Simulation summary

We ran r2SCAN, from the optical spectrum on CaZr2N3 (C2/m) and found that its intraband plasma frequency is 4.81 eV.

When Cs(OF2)(PF6) (P21/m) is calculated with HSE06, the calculated band gap is 6.17 eV.

We ran r2SCAN on Mo₅Mn₃Mg₂N₁₀ (R3m) and found that its formation energy is -0.81 eV per atom.

We ran r2SCAN, from the optical spectrum on Ba2RhCd (P21/m) and found that its intraband plasma frequency is 2.73 eV.

We ran r2SCAN on Pt₃Rb₄S₅ (P6₃/mcm) and found that its cell volume per atom is 27.1 Å³/atom.

We ran r2SCAN on the Co₅FeW₃Ti₃CaNa₂As₉ (101) surface (Cm) (treated as non-magnetic) (remark: may be polar) and found that its E_surf is 1.46 J/m².

We ran r2SCAN on Y4P2S (R-3m) and found that its calculated band gap is 0.00 eV.

When IrSiTe (P2₁/c) is calculated with HSEsol, the formation energy is -0.69 eV per atom.